Formula, Symmetry, Functional, Result
TlCuPuS3, Cmcm, r2SCAN meta-GGA, electric field gradient Vzz at Tl 3.37 ×10²¹ V/m²; Tl quadrupolar asymmetry parameter ηQ 0.83; electric field gradient Vzz at Cu -0.89 ×10²¹ V/m²; Cu quadrupolar asymmetry parameter ηQ 0.67; unsigned quadrupole coupling constant (QCC) of Cu 4.72 MHz; Cu NQR frequency ν_NQR (highest line) 2.53 MHz
Ag2ZnI4 (silver tetraiodozincate), Pmn21, r2SCAN+rVV10, electric field gradient Vzz at Ag -2.04 ×10²¹ V/m²; Ag quadrupolar asymmetry parameter ηQ 0.30; electric field gradient Vzz at Zn 0.59 ×10²¹ V/m²; Zn quadrupolar asymmetry parameter ηQ 0.44; unsigned quadrupole coupling constant (QCC) of Zn 1.73 MHz; Zn NQR frequency ν_NQR (highest line) 0.501 MHz
NaPdNp2S4, Cmcm, r2SCAN meta-GGA, electric field gradient Vzz at Na 0.41 ×10²¹ V/m²; Na quadrupolar asymmetry parameter ηQ 0.20; unsigned quadrupole coupling constant (QCC) of Na 1.03 MHz; Na NQR frequency ν_NQR (highest line) 0.520 MHz
C8H8HoNO9, P-1, r2SCAN+rVV10, electric field gradient Vzz at N 1.92 ×10²¹ V/m²; N quadrupolar asymmetry parameter ηQ 0.84; unsigned quadrupole coupling constant (QCC) of N 0.949 MHz; N NQR frequency ν_NQR (highest line) 0.911 MHz
Rb2KAl3F12, R-3m, r2SCAN meta-GGA, electric field gradient Vzz at Rb -3.19 ×10²¹ V/m²; Rb quadrupolar asymmetry parameter ηQ 0.00; unsigned quadrupole coupling constant (QCC) of Rb 10.3 MHz; Rb NQR frequency ν_NQR (highest line) 5.15 MHz; electric field gradient Vzz at K 1.95 ×10²¹ V/m²; K quadrupolar asymmetry parameter ηQ 0.00
K2CdZn2S4, C2/m, r2SCAN meta-GGA, electric field gradient Vzz at K 0.65 ×10²¹ V/m²; K quadrupolar asymmetry parameter ηQ 0.92; unsigned quadrupole coupling constant (QCC) of K 0.943 MHz; K NQR frequency ν_NQR (highest line) 0.534 MHz; electric field gradient Vzz at Cd 18.6 ×10²¹ V/m²; Cd quadrupolar asymmetry parameter ηQ 0.08
YRh3P, I4mm, r2SCAN meta-GGA, electric field gradient Vzz at Y 2.52 ×10²¹ V/m²; Y quadrupolar asymmetry parameter ηQ 0.00; electric field gradient Vzz at P -4.18 ×10²¹ V/m²; P quadrupolar asymmetry parameter ηQ 0.00
CaLaNi6Pd2B2, P6/mmm, r2SCAN meta-GGA, electric field gradient Vzz at Ca 4.26 ×10²¹ V/m²; Ca quadrupolar asymmetry parameter ηQ 0.00; unsigned quadrupole coupling constant (QCC) of Ca 4.20 MHz; Ca NQR frequency ν_NQR (highest line) 0.900 MHz; electric field gradient Vzz at La 11.6 ×10²¹ V/m²; La quadrupolar asymmetry parameter ηQ 0.00